RPBE//rev-vdW-DF2 predicts that the reaction Ti(C2H5)F3* → TiF3* + C2H5* on Al-terminated Al3Ti(110) has a reaction barrier measured from the adsorbed reactant of 0.86 eV.

rev-vdW-DF2 gives cleavage of AlH(CH₃)₂F* into AlH(CH₃)F* and CH₃* on γ-TiAl(110) terminated by Al (remark: this method missed its lab check; further bonds break past the saddle) a reaction barrier measured from the adsorbed reactant of 0.20 eV.

optB88-vdW//rev-vdW-DF2 predicts that NH₂(ads) → NH(ads) + H(ads) on hexagonal MoSi₂(10-11) (Si termination) (remark: the same calculation in rev-vdW-DF2 missed its lab check) has a reaction barrier measured from the adsorbed reactant of 1.39 eV.

RPBE//rev-vdW-DF2 gives scission of chemisorbed CH₃CCH into adsorbed CH₂CCH and adsorbed H on CsCl-type RuSi(110) with Ru/Si termination a reaction barrier measured from the adsorbed reactant of 0.92 eV and a transition-state energy referenced to the vapour-phase reactant of 0.08 eV.

RPBE//rev-vdW-DF2 predicts that the elementary step CHCHCC(C)O* + * → CCHCC(C)O* + H* on Ir(211) has a reaction barrier measured from the adsorbed reactant of 0.91 eV.

RPBE//rev-vdW-DF2 gives the reaction SiH2I2* → SiH2I* + I* on Cu(111) (remark: an adsorbate has partly split; it probably has a faster way to split) a reaction barrier measured from the adsorbed reactant of 0.01 eV.

RPBE//rev-vdW-DF2 gives the reaction AlH3Br* → AlH3* + Br* on W(110) a reaction barrier measured from the adsorbed reactant of 0.85 eV.

rev-vdW-DF2 predicts that the reaction cyclo[CH2CHCHCHCHCH]* → C6H6* + H* on Rh(111) (remark: this method missed its lab check) has a reaction barrier measured from the adsorbed reactant of 0.34 eV.